Computed values

formula; symmetry; functional; result
Sr2NiZn; R3m, No. 160; r²SCAN+rVV10; "quadrupole coupling size (Zn) 18.6 MHz; highest NQR line (Zn) 5.58 MHz"
BaSrMg6; Amm2, No. 38; r2SCAN; "quadrupole coupling size (Sr) 13.5 MHz; highest NQR line (Sr) 2.18 MHz"
Mn2InC; P6_3/mmc, No. 194; r2SCAN; "quadrupole coupling size (In) 266 MHz; highest NQR line (In) 44.3 MHz; field gradient Vzz (C) 0.52 ×10²¹ V/m²; field gradient's asymmetry (C) 0.00"
RbBiCdSe3; P2_1/m, No. 11; r²SCAN+rVV10; "quadrupole coupling size (Bi) 155 MHz; highest NQR line (Bi) 25.9 MHz; field gradient Vzz (Cd) 3.62 ×10²¹ V/m²; field gradient's asymmetry (Cd) 0.92"
BaBi4O6Cl2; I4/mmm; r²SCAN+rVV10; "quadrupole coupling size (Cl) 8.21 MHz; highest NQR line (Cl) 4.11 MHz"
CaZn2Al3; P6/mmm, No. 191; r2SCAN; "quadrupole coupling size (Zn) 12.2 MHz; highest NQR line (Zn) 3.65 MHz; field gradient Vzz (Al) 0.25 ×10²¹ V/m²; field gradient's asymmetry (Al) 0.10; quadrupole coupling size (Al) 0.892 MHz; highest NQR line (Al) 0.267 MHz"
Fe3Co4Ga; P4/mmm, No. 123; r2SCAN; "quadrupole coupling size (Ga) 1.17 MHz; highest NQR line (Ga) 0.586 MHz"
NiGa2VO6; C2/c, No. 15; r²SCAN+U; "quadrupole coupling size (Ga) 11.6 MHz; highest NQR line (Ga) 6.18 MHz; field gradient Vzz (V) 1.73 ×10²¹ V/m²; field gradient's asymmetry (V) 0.90; quadrupole coupling size (V) 2.17 MHz; highest NQR line (V) 0.425 MHz"
Mg2NiSi; P6_3/mmc, No. 194; r2SCAN; "quadrupole coupling size (Ni) 18.5 MHz; highest NQR line (Ni) 9.24 MHz; field gradient Vzz (Si) 6.44 ×10²¹ V/m²; field gradient's asymmetry (Si) 0.00"
MgPt6In; P4/mmm, No. 123; r2SCAN; "quadrupole coupling size (In) 20.6 MHz; highest NQR line (In) 3.43 MHz"
C17H13NO; P-1, No. 2; r²SCAN+rVV10; "quadrupole coupling size (N) 4.64 MHz; highest NQR line (N) 3.70 MHz"
Gd3MnGaS7; P6_3, No. 173; r2SCAN; "quadrupole coupling size (Mn) 1.65 MHz; highest NQR line (Mn) 0.495 MHz; field gradient Vzz (Ga) -0.48 ×10²¹ V/m²; field gradient's asymmetry (Ga) 0.04; quadrupole coupling size (Ga) 1.98 MHz; highest NQR line (Ga) 0.991 MHz"
Cs4BiSbCl12; I4_1/amd, No. 141; r²SCAN+rVV10; "quadrupole coupling size (Bi) 15.6 MHz; highest NQR line (Bi) 2.60 MHz; field gradient Vzz (Sb) 0.54 ×10²¹ V/m²; field gradient's asymmetry (Sb) 0.00; quadrupole coupling size (Sb) 7.14 MHz; highest NQR line (Sb) 2.14 MHz"
Cs4RbF5; I4/m, No. 87; r2SCAN; "quadrupole coupling size (Rb) 8.03 MHz; highest NQR line (Rb) 4.02 MHz"
SrNiAs; P-6m2, No. 187; r2SCAN; "quadrupole coupling size (Ni) 2.97 MHz; highest NQR line (Ni) 1.49 MHz; field gradient Vzz (As) -1.84 ×10²¹ V/m²; field gradient's asymmetry (As) 0.00; quadrupole coupling size (As) 13.8 MHz; highest NQR line (As) 6.90 MHz"
BaMnRuO6; P312, No. 149; r²SCAN+U; "quadrupole coupling size (Mn) 25.4 MHz; highest NQR line (Mn) 7.47 MHz; field gradient Vzz (Ru) -9.79 ×10²¹ V/m²; field gradient's asymmetry (Ru) 0.23; quadrupole coupling size (Ru) 109 MHz; highest NQR line (Ru) 32.3 MHz"
MoFe2Ni; I-4m2, No. 119; r2SCAN; "quadrupole coupling size (Ni) 7.26 MHz; highest NQR line (Ni) 3.63 MHz"
AuGaSb; P-1, No. 2; r2SCAN; "quadrupole coupling size (Sb) 107 MHz; highest NQR line (Sb) 28.8 MHz"
BaZnSbF; P4/nmm, No. 129; r2SCAN; "quadrupole coupling size (Zn) 3.75 MHz; highest NQR line (Zn) 1.13 MHz; field gradient Vzz (Sb) -3.71 ×10²¹ V/m²; field gradient's asymmetry (Sb) 0.00; quadrupole coupling size (Sb) 48.8 MHz; highest NQR line (Sb) 14.6 MHz"
TlAgMnBr5; C2/c, No. 15; r²SCAN+U+rVV10; "quadrupole coupling size (Mn) 6.07 MHz; highest NQR line (Mn) 1.72 MHz"
ThPtAl4Ge2; R-3m, No. 166; r2SCAN; "quadrupole coupling size (Ge) 15.0 MHz; highest NQR line (Ge) 2.51 MHz"
NpI4Cl; I4/m; r²SCAN+rVV10; "quadrupole coupling size (Cl) 16.0 MHz; highest NQR line (Cl) 8.19 MHz"
K2ThI6; P-31m, No. 162; r²SCAN+rVV10; "quadrupole coupling size (Th) 67.3 MHz; highest NQR line (Th) 20.2 MHz; field gradient Vzz (I) 10.8 ×10²¹ V/m²; field gradient's asymmetry (I) 0.10; quadrupole coupling size (I) 180 MHz; highest NQR line (I) 53.9 MHz"
Ti5AlSb3; P6_3/mcm, No. 193; r2SCAN; "quadrupole coupling size (Sb) 106 MHz; highest NQR line (Sb) 31.4 MHz"